Calculated properties

η2-CuAl [C2/m] by r2SCAN (remark: not checked against measurements) -> areal ballistic conductance for transport normal to the (111) plane 0.631 ×10¹⁵ S/m², orientation-averaged ballistic conductance per unit area 0.612 ×10¹⁵ S/m²
YPb2 [Cmcm], r2SCAN-optimized geometry with lattice parameters c < a < b by r2SCAN -> areal ballistic conductance for transport normal to the (111) plane 0.512 ×10¹⁵ S/m²
Hf5NiSb3 [P63/mcm], r2SCAN structure by HSE06 -> areal ballistic conductance for transport normal to the (0001) plane 0.572 ×10¹⁵ S/m², areal ballistic conductance for transport normal to the (10-10) plane 0.262 ×10¹⁵ S/m², areal ballistic conductance for transport normal to the (11-20) plane 0.263 ×10¹⁵ S/m², areal ballistic conductance for transport normal to the (10-11) plane 0.482 ×10¹⁵ S/m²
Lu3Cu4Si4 [Immm], r2SCAN-relaxed structure, a < b < c by r2SCAN + SOC -> areal ballistic conductance for transport normal to the (001) plane 0.193 ×10¹⁵ S/m², areal ballistic conductance for transport normal to the (100) plane 0.325 ×10¹⁵ S/m², areal ballistic conductance for transport normal to the (010) plane 0.243 ×10¹⁵ S/m², areal ballistic conductance for transport normal to the (110) plane 0.323 ×10¹⁵ S/m², areal ballistic conductance for transport normal to the (101) plane 0.317 ×10¹⁵ S/m², areal ballistic conductance for transport normal to the (011) plane 0.245 ×10¹⁵ S/m²
rock-salt ZrN by HSE06 (remark: not checked against measurements) -> areal ballistic conductance for transport normal to the (001) plane 1.05 ×10¹⁵ S/m², areal ballistic conductance for transport normal to the (110) plane 1.13 ×10¹⁵ S/m², areal ballistic conductance for transport normal to the (111) plane 1.16 ×10¹⁵ S/m², orientation-averaged ballistic conductance per unit area 1.11 ×10¹⁵ S/m²
LaMgGa [P-62m], geometry optimized at the r²SCAN level by r2SCAN -> areal ballistic conductance for transport normal to the (0001) plane 0.0677 ×10¹⁵ S/m², areal ballistic conductance for transport normal to the (10-10) plane 0.0424 ×10¹⁵ S/m², areal ballistic conductance for transport normal to the (11-20) plane 0.0424 ×10¹⁵ S/m², areal ballistic conductance for transport normal to the (10-11) plane 0.0643 ×10¹⁵ S/m²
AuTlSb [Pna21], r2SCAN structure, axes c < a < b by r2SCAN (remark: without dispersion, so weakly bound layers or chains may lie too far apart) -> areal ballistic conductance for transport normal to the (001) plane 0.0937 ×10¹⁵ S/m², areal ballistic conductance for transport normal to the (100) plane 0.0831 ×10¹⁵ S/m², areal ballistic conductance for transport normal to the (010) plane 0.140 ×10¹⁵ S/m², areal ballistic conductance for transport normal to the (110) plane 0.0993 ×10¹⁵ S/m², areal ballistic conductance for transport normal to the (101) plane 0.0959 ×10¹⁵ S/m², areal ballistic conductance for transport normal to the (011) plane 0.109 ×10¹⁵ S/m²
YAuIn [P-62m], geometry optimized at the r²SCAN level by r2SCAN + SOC -> areal ballistic conductance for transport normal to the (0001) plane 0.495 ×10¹⁵ S/m², areal ballistic conductance for transport normal to the (10-10) plane 0.133 ×10¹⁵ S/m², areal ballistic conductance for transport normal to the (11-20) plane 0.129 ×10¹⁵ S/m², areal ballistic conductance for transport normal to the (10-11) plane 0.439 ×10¹⁵ S/m²